First-principles data

Task: estimate the r²SCAN result for neutral nitrogen on the carbon site in W2VCN2 (P-6m2) (supercell size: 24 atoms).
Answer: average outward displacement of the defect's nearest neighbors 0.006 Å and displacement d_max of the most displaced host atom 0.009 Å

Q: What does r²SCAN give for a neutral palladium-site vacancy in Ga4PdIr2Ba (R-3m) (supercell size: 32 atoms)?
A: The average outward displacement of the defect's nearest neighbors is -0.058 Å and the displacement d_max of the most displaced host atom is 0.225 Å.

Task: estimate the r²SCAN result for a neutral nickel-site vacancy (4-fold site) in Ni3PtZr2Si4 (P-4m2) (supercell size: 40 atoms).
Answer: average outward displacement of the defect's nearest neighbors -0.124 Å and displacement d_max of the most displaced host atom 0.125 Å

Task: estimate the PBEsol result for neutral manganese on the uranium site in MnUBa2O6 (Fm-3m) (supercell size: 40 atoms).
Answer: average outward displacement of the defect's nearest neighbors -0.013 Å and displacement d_max of the most displaced host atom 0.197 Å